Calculations on As at the W position (As(W)) in zinc tungstate (P2/c) (site fraction 1/4) with r2SCAN yield a lattice parameter along the a axis of 4.631 Å, a b-axis lattice constant of 5.669 Å, a lattice parameter c of 4.884 Å, a mean dopant-site bond length (CN = 6) of 1.857 Å and a lattice volume change on a per-atom basis of -2.503 %.

Calculations on TaCu2Al (P4/mmm) with r2SCAN yield a lattice parameter along the a axis of 2.867 Å and a lattice parameter c of 6.691 Å.

Calculations on a neutral Si-on-Zn antisite defect (Si(Zn)) in Zn₂Si₃O₈ (C2/m) (26-atom supercell) with HSE06 (remark: doubtful) yield a computed largest spacing between adjacent energy levels near the Fermi level of 2.792 eV.

Calculations on the (100) face of In₂Ga₂S₅Se (C2) (13.9 Å thick film) with LDA (remark: doubtful: the cells may differ in a second way, such as a distortion that only some of them made, so their differences needn't come from the stated change) yield an ionization potential of 6.1 eV.

With PBEsol, we obtain for the (11-20) surface of CuZnAs (P63mc) (6.2 Å film) a workfunction of 5.0 eV.

With r2SCAN, we obtain for Hf₃Cr₂N₅ (I4/mmm) a cell volume per atom of 11 Å³/atom.

With MACE-MPA-0 (machine-learned potential), we obtain for the (010) face of Sr₂CdO₃ (Immm) (10.1 Å thick film) an E_surf of 0.5 J/m^2.

Calculations on Zr at the Ta position (Zr(Ta)) (4-fold site) in Ta₅B₂Ge (Fmmm) (site fraction 1/20) with PBEsol yield a substitution energy E_sub of 1.0 eV.